Computed values

SiBiTe3, sheet; r2SCAN meta-GGA; CBM depth below vacuum: 3.85 eV
Hf6C5 (R-3m), neutral Hf vacancy (site 2 of 3), 33-atom cell; GGA-PBEsol; DOS near E_F (about ±0.4 eV): 0.347 states/eV per atom